Calculated properties

crystal; symmetry; method; result
Cu₃(SeO₃)₂Cl₂; C2/m, #12; r²SCAN+rVV10; "electron mass within layers 1.2 m_e; electron density of states mass 2.7 m_e; effective density of conduction states at 300 K 1.1e+20 per cm³; distance to the next conduction band of its spin 0.02 eV; hole mass 4.2 m_e; hole mass within layers 5.1 m_e"
AsTeS₂; P1, #1; r²SCAN+rVV10; "electron mass within layers 1.7 m_e; electron density of states mass 0.75 m_e; effective density of conduction states at 300 K 1.6e+19 per cm³; distance to the next conduction band 0.40 eV; hole mass 0.66 m_e; hole mass within layers 2.0 m_e"
C₆H₄CuN₅; P1̄, #2; r²SCAN+rVV10; "electron mass within layers 9.7 m_e; electron density of states mass 8.2 m_e; effective density of conduction states at 300 K 5.9e+20 per cm³; distance to the next conduction band 0.05 eV; hole mass 8.9 m_e; hole mass within layers 6.1 m_e"
Ca(H₂PO₄)₂·H₂O; P1̄, #2; r²SCAN+rVV10; "electron mass within layers 0.55 m_e; electron density of states mass 0.58 m_e; effective density of conduction states at 300 K 1.1e+19 per cm³; distance to the next conduction band 1.30 eV; hole mass 9.0 m_e; hole mass within layers 7.1 m_e"
CoSnF₄; C2, #5; r²SCAN+U; "electron mass within layers 1.3 m_e; electron density of states mass 3.1 m_e; effective density of conduction states at 300 K 1.4e+20 per cm³; distance to the next conduction band of its spin 0.11 eV; distance to the conduction bottom of the other spin 0.04 eV; hole mass 5.0 m_e"
Co₂MnO₆; Cmce, #64; r²SCAN+U+rVV10; "electron mass within layers 1.8 m_e; electron density of states mass 4.0 m_e; effective density of conduction states at 300 K 2e+20 per cm³; distance to the next conduction band of its spin 0.00 eV; distance to the conduction bottom of the other spin 0.22 eV; hole mass 1.9 m_e"
Bi₂SbS₄I; C2/m, #12; r²SCAN+rVV10; "electron mass within layers 0.18 m_e; electron density of states mass 0.24 m_e; effective density of conduction states at 300 K 2.9e+18 per cm³; distance to the next conduction band 0.85 eV; hole mass 0.41 m_e; hole mass within layers 0.38 m_e"
CaPbBr₄; C2/m, #12; r²SCAN+rVV10; "electron mass within layers 0.48 m_e; electron density of states mass 0.87 m_e; effective density of conduction states at 300 K 2e+19 per cm³; distance to the next conduction band 0.88 eV; hole mass 0.95 m_e; hole mass within layers 0.81 m_e"
C₂H₁₀N₂O₁₂S₄Zn₃; C2/c, #15; r²SCAN+rVV10; "electron mass within layers 5.6 m_e; electron density of states mass 6.6 m_e; effective density of conduction states at 300 K 4.3e+20 per cm³; distance to the next conduction band 0.00 eV; hole mass 7.4 m_e; hole mass within layers 21 m_e"
Ni(C2H8N2)(C2O4); C2/m; r²SCAN+rVV10; "electron mass within layers 2.1 m_e; electron density of states mass 1.8 m_e; effective density of conduction states at 300 K 6.2e+19 per cm³; distance to the next conduction band of its spin 0.26 eV; hole mass 7.7 m_e; hole mass within layers 9.1 m_e"
KNbOCl₄; C2, #5; r²SCAN+rVV10; "electron mass within layers 1.8 m_e; electron density of states mass 4.1 m_e; effective density of conduction states at 300 K 2.1e+20 per cm³; distance to the next conduction band 0.55 eV; hole mass 4.4 m_e; hole mass within layers 4.0 m_e"
USbS₄; C2/m, #12; r²SCAN+rVV10; "electron mass within layers 7.2 m_e; electron density of states mass 10 m_e; effective density of conduction states at 300 K 8.3e+20 per cm³; distance to the next conduction band of its spin 0.08 eV; hole mass 0.85 m_e; hole mass within layers 0.67 m_e"
Pt2RhO6; C2/m; r²SCAN+rVV10; "electron mass within layers 3.0 m_e; electron density of states mass 4.6 m_e; effective density of conduction states at 300 K 2.4e+20 per cm³; distance to the next conduction band of its spin 1.62 eV; hole mass 1.7 m_e; hole mass within layers 1.3 m_e"
CsSnH; P2₁/m, #11; r²SCAN+rVV10; "electron mass within layers 0.16 m_e; electron density of states mass 0.70 m_e; effective density of conduction states at 300 K 1.5e+19 per cm³; distance to the next conduction band 0.76 eV; hole mass 1.4 m_e; hole mass within layers 1.1 m_e"
WO₂F₂; Pmc2₁, #26; r²SCAN+rVV10; "electron mass within layers 0.57 m_e; electron density of states mass 2.7 m_e; effective density of conduction states at 300 K 1.1e+20 per cm³; distance to the next conduction band 0.78 eV; hole mass 1.7 m_e; hole mass within layers 1.2 m_e"
HfTeS4; P2/m; r²SCAN+rVV10; "electron mass within layers 0.27 m_e; electron density of states mass 0.72 m_e; effective density of conduction states at 300 K 1.5e+19 per cm³; distance to the next conduction band 0.24 eV; hole mass 0.32 m_e; hole mass within layers 0.23 m_e"
SrBiBSe4; C2/m; r²SCAN+rVV10; "electron mass within layers 0.38 m_e; electron density of states mass 2.7 m_e; effective density of conduction states at 300 K 1.1e+20 per cm³; distance to the next conduction band 0.01 eV; hole mass 0.54 m_e; hole mass within layers 0.40 m_e"
Sb₂S₃; P2₁/c, #14; r²SCAN+rVV10; "electron mass within layers 0.79 m_e; electron density of states mass 1.1 m_e; effective density of conduction states at 300 K 2.9e+19 per cm³; distance to the next conduction band 0.02 eV; hole mass 1.0 m_e; hole mass within layers 0.89 m_e"
AuGaI3Br; P1; r²SCAN+rVV10; "electron mass within layers 0.80 m_e; electron density of states mass 0.83 m_e; effective density of conduction states at 300 K 1.9e+19 per cm³; distance to the next conduction band 0.88 eV; hole mass 1.2 m_e; hole mass within layers 0.84 m_e"
Sn₄SF₆; Cmc2₁, #36; r²SCAN+rVV10; "electron mass within layers 1.9 m_e; electron density of states mass 3.0 m_e; effective density of conduction states at 300 K 1.3e+20 per cm³; distance to the next conduction band 0.00 eV; hole mass 1.5 m_e; hole mass within layers 1.7 m_e"
ZrSnS₄; C2/m, #12; r²SCAN+rVV10; "electron mass within layers 0.34 m_e; electron density of states mass 1.0 m_e; effective density of conduction states at 300 K 2.5e+19 per cm³; distance to the next conduction band 1.70 eV; hole mass 0.87 m_e; hole mass within layers 2.8 m_e"
BiUSe₄; C2/m, #12; r²SCAN+rVV10; "electron mass within layers 3.7 m_e; electron density of states mass 4.2 m_e; effective density of conduction states at 300 K 2.1e+20 per cm³; distance to the next conduction band of its spin 0.08 eV; hole mass 2.8 m_e; hole mass within layers 2.2 m_e"
CoSCl; C2/m, #12; r²SCAN+rVV10; "electron mass within layers 0.65 m_e; electron density of states mass 1.4 m_e; effective density of conduction states at 300 K 4e+19 per cm³; distance to the next conduction band 0.34 eV; hole mass 3.1 m_e; hole mass within layers 3.3 m_e"
AgIrI₄; C2/m, #12; r²SCAN+rVV10; "electron mass within layers 0.76 m_e; electron density of states mass 4.3 m_e; effective density of conduction states at 300 K 2.2e+20 per cm³; distance to the next conduction band 0.32 eV; hole mass 0.71 m_e; hole mass within layers 0.55 m_e"
Ba(NH₃)₂(BH₄)₂; Pnc2, #30; r²SCAN+rVV10; "electron mass within layers 0.64 m_e; electron density of states mass 0.63 m_e; effective density of conduction states at 300 K 1.3e+19 per cm³; distance to the next conduction band 0.37 eV; hole mass 2.4 m_e; hole mass within layers 3.3 m_e"
Pb(XeF₂)₃(PF₆)₂; C2/m, #12; r²SCAN+rVV10; "electron mass within layers 1.2 m_e; electron density of states mass 2.3 m_e; effective density of conduction states at 300 K 8.9e+19 per cm³; distance to the next conduction band 0.02 eV; hole mass 3.1 m_e; hole mass within layers 2.5 m_e"
TbSeBr; Pmmn; r²SCAN+rVV10; "electron mass within layers 0.78 m_e; electron density of states mass 1.2 m_e; effective density of conduction states at 300 K 3.2e+19 per cm³; distance to the next conduction band 0.00 eV; hole mass 0.72 m_e; hole mass within layers 0.48 m_e"
C₅H₄N₂O₅Pb; P2₁/c, #14; r²SCAN+rVV10; "electron mass within layers 2.8 m_e; electron density of states mass 2.4 m_e; effective density of conduction states at 300 K 9.4e+19 per cm³; distance to the next conduction band 0.00 eV; hole mass 4.9 m_e; hole mass within layers 4.6 m_e"
KIn₂TaCl₈; P1̄, #2; r²SCAN+rVV10; "electron mass within layers 5.2 m_e; electron density of states mass 5.5 m_e; effective density of conduction states at 300 K 3.2e+20 per cm³; distance to the next conduction band 0.02 eV; hole mass 1.1 m_e; hole mass within layers 0.93 m_e"
Si₂As₂O₇; P1̄, #2; r²SCAN+rVV10; "electron mass within layers 3.1 m_e; electron density of states mass 1.9 m_e; effective density of conduction states at 300 K 6.6e+19 per cm³; distance to the next conduction band 0.13 eV; hole mass 7.4 m_e; hole mass within layers 8.9 m_e"
Au₂SCl₂; P1̄, #2; r²SCAN+rVV10; "electron mass within layers 0.64 m_e; electron density of states mass 1.2 m_e; effective density of conduction states at 300 K 3.4e+19 per cm³; distance to the next conduction band 0.36 eV; hole mass 0.68 m_e; hole mass within layers 0.52 m_e"
In2S3; Pbam; r²SCAN+rVV10; "electron mass within layers 0.19 m_e; electron density of states mass 0.20 m_e; effective density of conduction states at 300 K 2.2e+18 per cm³; distance to the next conduction band 1.02 eV; hole mass 1.1 m_e; hole mass within layers 1.8 m_e"